Computed values

According to r2SCAN, a nanosheet of ordered MoTe$_{1.5}$S$_{0.5}$ (biaxial in-plane strain ε = +2.4%) (remark: doubtful) has an ionization potential of 4.87 eV.